Simulation summary

HSE predicts that aluminum substituting for scandium (AlSc) (4-fold site) in Sc5AgSe8 (space group I-4m2) (substituted fraction x = 1/10) has a calculated maximum bandgap in the neighbourhood of the Fermi energy of 1.641 eV and a calculated gap between the highest occupied and lowest unoccupied levels of 1.641 eV.
HSE predicts that the (1 1 0) face of Cs2Zn2STe2 (space group C2/m) (slab thickness = 4.1 Å) has a γ_surf of 0.14 J m-2.
DFT-LDA gives the (11-20) face of WSiC2 (space group R3m) (slab thickness = 9.3 Å) a DOS near E_F (about ±0.2 eV) of 0.402 states/eV per atom.
vdW-DF3-opt2 gives a sheet of TiMoSe4 (space group Cm) (4 layers) a DOS near E_F (about ±0.2 eV) of 0.607 states/eV per atom.
GGA-PBEsol predicts that the (1 0 0) face of Pb4SnSe5 (space group Immm) (slab thickness = 4.3 Å) has an electron affinity of 3.35 eV.
r²SCAN predicts that lead substituting for antimony (PbSb) in InSbO3 (space group R3m) (substituted fraction x = 1/7) has a net spin magnetization integrated over the cell of 1 Bohr magnetons and a highest spin magnetic moment among all atomic sites of 0.140 Bohr magnetons.
HSE predicts that Ga substituting for Si (site 5 of 5) in Ge5Si5C2 (space group P1) (1 in 10) has a DOS near E_F (about ±0.4 eV) of 0.091 states/eV per atom.
HSE predicts that zinc substituting for gallium (ZnGa) (7-fold site) in Y3Cu2Ga7 (space group C2/m) (substituted fraction x = 1/21) (remark: doubtful: it includes the strain energy of another functional's geometry) has a substitution energy E_sub of 0.27 eV.